InScYN3 in I4mm, C_N (next to 4 In, 1 Sc and 1 Y), 1 in 15 by r²SCAN => substitutional energy 3.31 eV
ordered Hf0.5Zr0.5O2 in P-4m2, Cu_Zr, 1 in 4 by SevenNet-0 (machine-learned potential) => substitutional energy 10.77 eV
InScY6N8 in C2/m, Zr_Y (site 2 of 3), 1 in 12 by MACE-MPA-0 (machine-learned potential) => substitutional energy -0.50 eV
TiZrPb2O6 in P4mm, Cu_Pb (site 2 of 2), 1 in 6 by LDA (remark: doubtful: it includes the strain energy of another functional's geometry) => substitutional energy 2.41 eV